DFT results

1. amorphous form of InGaZnO₄, O atom (bonded to 1 In and 3 Ga; 3.05 Å from the defect) at an O vacancy holding one H (charge -1; as H on metal; the missing O was bonded to 2 Ga and 1 Zn; nearest metals Zn at 1.6 Å, Ga at 1.8 Å, Ga at 1.9 Å, Zn at 3.2 Å and In at 3.3 Å): LAK on r²SCAN geometries (remark: such values missed their lab check; a learned potential made the glass; it may ionize in a larger cell; metals trap two of the electrons, and in HSE06 such forms are almost never as stable as charge +1) NQCC C_Q for ¹⁷O 3.08 MHz